Q: What does DFT (r2SCAN) give for Cr2RhIr [I4/mmm, tetragonal]?
A: The sizes of spin moments (with spin-orbit coupling, Cr) is 2.75 μB.

Task: estimate the r2SCAN+rVV10 result for TlCmTe2 [R-3m, rhombohedral].
Answer: sizes of spin moments (with spin-orbit coupling, Cm) 6.68 μB

Task: estimate the DFT (r2SCAN) result for Na2Ca2OsO6 [C2/m, monoclinic].
Answer: sizes of spin moments (with spin-orbit coupling, Os) 0.85 μB

Q: What does DFT (r2SCAN) give for Na2NpO2Cl4 [C2/m, monoclinic]?
A: The sizes of spin moments (with spin-orbit coupling, Np) is 0.73 μB and the net spin moment (with spin-orbit coupling) is 0.92 μB per formula unit.